Calculated properties

Crystal; Space group; System; Functional; Bader charge on In [e]; μ(In) [Bohr magnetons]; Relaxation volume [Å3]; Closest In-Ti contact [Å]; Closest In-C contact [Å]
cubic TiC; Fm-3m, #225; In incorporated on the C sublattice; r²SCAN; -0.02; 0; 17.6; 2.46; 3.06